First-principles data

An O atom (bonded to 1 In, 1 Ga and 1 Zn; 2.67 Å from the defect) at interstitial H (charge -1; as a hydroxyl; nearest metals Ga at 2.4 Å, In at 2.7 Å, In at 2.9 Å, Zn at 2.9 Å and In at 3.1 Å) in In-Ga-Zn oxide (amorphous, 2:1:1 metal atomic ratio) was studied in LAK on r²SCAN geometries (remark: such values missed their lab check; a learned potential made the glass; the structure isn't a minimum in HSE06; it may ionize in a larger cell; metals trap two of the electrons, and in HSE06 such forms are almost never as stable as charge +1; includes a lasting rearrangement of the glass), where its ¹⁷O C_Q equals 5.28 MHz.
the reaction Mo(cyclo[CCHCHCHCHCH])* → Mo* + cyclo[CCHCHCHCHCH]* on Mo(321) precovered with 7.2 C per nm² (slab cell with a surface area of 1.11 nm²) was studied in harmonic transition-state theory on r²SCAN+rVV10//rev-vdW-DF2 (remark: the same calculation in rev-vdW-DF2 missed its lab check on clean surfaces' barriers; the surface itself rearranges; the layer rearranges into a higher form than its reference, and a lower one may exist; the barrier may be far too high, as the path may not begin at the reactant's lowest pose), where its log10 k_fwd (s⁻¹) at 200 °C equals -2.4, its log10 k_fwd (s⁻¹) at 300 °C equals 0.5, its log10 k_fwd (s⁻¹) at 400 °C equals 2.5 and its common logarithm of the rate constant of the back reaction in s⁻¹ per site, at 300 °C and unit coverages equals -2.1.